Simulation summary

BaInAs (barium indium arsenide) in Pnma
functional: DFT-PBEsol
atomic volume: 31.0 Å3/atom

YFeSi in P4/nmm
functional: PET-OMat-S (machine-learned potential)
atomic volume: 17.7 Å3/atom

Li1 Nb1 O1 S1 in C2/m
functional: DFT (r2SCAN)
atomic volume: 13.2 Å3/atom

Pt<sub>7</sub>AlGe<sub>2</sub> (platinum aluminum germanide) in I4/mmm
functional: DFT (r2SCAN)
atomic volume: 15.8 Å3/atom

Sr<sub>4</sub>Ni<sub>3</sub>PdSe<sub>8</sub> (strontium nickel palladium selenide) in C2/m
functional: SevenNet-0 (machine-learned potential)
remark: doubtful: it relaxed to a cell whose proportions differ from the given one's by over 8%
atomic volume: 25.7 Å3/atom

RbKS (rubidium potassium sulfide) in Pnma
functional: DFT-PBEsol
atomic volume: 31.5 Å3/atom

C3 N1 Ti2 Zr2 in R-3m
functional: PET-OMAD-S (machine-learned potential)
atomic volume: 11.1 Å3/atom

intermetallic Ti<sub>3</sub>Au<sub>4</sub> in I4/mmm
functional: MACE-MPA-0 (machine-learned potential)
atomic volume: 17.1 Å3/atom